Q: What does CCSD(T)//ωB97X-D3(BJ) give for the SnH2F + H channel of gas-phase SnH3F dissociation (remark: not checked against measurements)?
A: The bond dissociation energy at 0 K is 3.21 eV.

Q: What does PBE0-D3(BJ)//ωB97X-D3(BJ) give for the SiBr2I + I channel of gas-phase SiBr2I2 dissociation (remark: not checked against measurements)?
A: The bond dissociation energy at 0 K is 2.87 eV.